AlGaBaLiNaO₂N₂ (space group P2/m) by DFT-r2SCAN → mass density 4.67 g/cc, formation energy with respect to competing phases 39 meV/atom, cohesive energy of the solid 4.59 eV atom⁻¹
Na2Pt2Ge (space group Immm) by DFT-r2SCAN → mass density 8.36 g/cc, formation energy with respect to competing phases 50 meV/atom, cohesive energy of the solid 3.93 eV atom⁻¹, density of states at the Fermi level 0.38 per eV per atom